An O atom (bonded to 1 In and 2 Zn; 2.97 Å from the defect) at an O vacancy holding one H (charge -1; as H on metal; the missing O was bonded to 1 In, 1 Ga and 1 Zn; nearest metals In at 1.6 Å, Ga at 1.7 Å, Zn at 2.5 Å, Zn at 2.7 Å and Ga at 3.7 Å) in InGaZnO4 in the amorphous state was studied in HSE06 on r²SCAN geometries (remark: such values missed their lab check; a learned potential made the glass; metals trap two of the electrons, and in HSE06 such forms are almost never as stable as charge +1; the sign means little, as η is near 1), where its C_Q(¹⁷O) equals 4.87 MHz.